hexagonal HfLuMg6 (P-6m2) was studied in PET-OMAD-S (machine-learned potential), where its lowest optical phonon at the zone centre (negative if imaginary) equals 58.68 cm⁻¹.
Within PET-OMat-S (machine-learned potential), rhombohedral Sn2CGe (R3m) is found to have a lowest optical phonon at the zone centre (negative if imaginary) of 30.60 cm⁻¹.
Within GGA-PBEsol, rhombohedral AlAgS2 (R3m) is found to have a lowest optical phonon at the zone centre (negative if imaginary) of 12.52 cm⁻¹.
trigonal ScGe2SbTe5 (P3m1) was studied in rVV10, where its lowest optical phonon at the zone centre (negative if imaginary) equals 11.29 cm⁻¹.
ScAlO3 (R3m) was studied in GGA-PBEsol, where its lowest optical phonon at the zone centre (negative if imaginary) equals 205.6 cm⁻¹.
Within PET-OMat-S (machine-learned potential), trigonal Al2Cu6Nb3Ti (P-3m1) is found to have a lowest optical phonon at the zone centre (negative if imaginary) of 61.17 cm⁻¹.
A two-dimensional crystal of CdPSe3 (+1% biaxial strain in its plane) was studied in GGA-PBEsol, where its lowest optical phonon at the zone centre (negative if imaginary) equals 11.69 cm⁻¹.
Within GGA-PBE, NiAs-type TiAs (P6_3/mmc) (+1.6% biaxial strain in the (0001) plane) is found to have a lowest optical phonon at the zone centre (negative if imaginary) of 183.9 cm⁻¹.
Within r2SCAN+rVV10, PbSe (Cmcm) is found to have a lowest optical phonon at the zone centre (negative if imaginary) of 21.47 cm⁻¹.
cubic SnBaO3 (Pm-3m) (at 8 GPa) was studied in rigid-ion Morse (force field), where its lowest optical phonon at the zone centre (negative if imaginary) equals 151.2 cm⁻¹.
Within PBE+D3(BJ), P-AuBr is found to have a lowest optical phonon at the zone centre (negative if imaginary) of 21.17 cm⁻¹.
orthorhombic Mg4Pd (Ccce) was studied in GGA-PBEsol, where its lowest optical phonon at the zone centre (negative if imaginary) equals 34.86 cm⁻¹.